Simulation summary

r²SCAN gives the (11-20) face of CuPt-ordered In0.5Ga0.5Sb (R3m) (8.9 Å film) a γ_surf of 0.5 J m⁻². PBEsol predicts that Li2CaMgBr6 (lithium calcium magnesium bromide) (R3) has a mean atomic volume of 25 A^3/atom. r2SCAN+SOC predicts that the (100) face of Zr3SiN (Cmcm) (5.1 Å film) has a γ_surf of 2.3 J m⁻². r²SCAN gives W2PdPt5 intermetallic (C222) a computed band-gap energy of 0.0 eV. r2SCAN+SOC predicts that Y substituting for Hf (12-fold site) in Hf5Te4 (I4/m) (10% Y) has a density of states N(E) averaged over approximately EF ± 0.4 eV of 0.587 states/eV per atom. PBEsol predicts that the (010) face of Mn2Ca2P2N (C2/m) (9.2 Å film) has a density of states N(E) averaged over approximately EF ± 0.2 eV of 0.620 states/eV per atom, a spin polarization around the Fermi energy of 0.46 % and a largest atomic spin magnetic moment of 1.446 Bohr magnetons. LDA predicts that a neutral Cl vacancy (next to 1 Mn) in NaTl2MnCl6 (I4/m) (30-atom cell, from the pure elements) (remark: doubtful: it includes the strain energy of another functional's geometry) has a defect formation enthalpy ΔHf of 1.9 eV. PBEsol predicts that V(Cr)^× in Hf2CrRh intermetallic (P4/mmm) (32-atom cell, from the pure elements) has a defect formation enthalpy ΔHf of 1.4 eV. r2SCAN+D3(BJ) predicts that Al substituting for Zn in Ba2ZnNAs (P21/m) (1 in 8) (remark: doubtful) has a net spin magnetic moment per cell of 0.246 Bohr magnetons and a largest atomic spin magnetic moment of 0.006 Bohr magnetons. WC gives the (100) face of Zr2Al3 intermetallic (Fdd2) (11.9 Å film) a vacuum work function of 3.9 eV. PET-OMAD-S (machine-learned potential) predicts that Ba9K9Sb8Te (R3m) (far pair) has an E_int of the pair (< 0 for attraction) of 0.206 eV. PBEsol predicts that Ti4NbGa3 intermetallic (I4/mcm) has a computed band-gap energy of 0.0 eV.